First-principles data

## gas-phase reaction TaF4I + HI → TaF3I2 + HF
ωB97X-D3(BJ) results
distance between the newly bonded Ta and I atoms in the first product: 2.61 Å
MBO of the newly formed Ta–I bond in product 1: 1.22
Hirshfeld atomic charge of tantalum in product 1: 0.70 e
length of the newly formed H–F bond in the second product: 0.93 Å
MBO(H–F) for the new bond in the second product: 0.97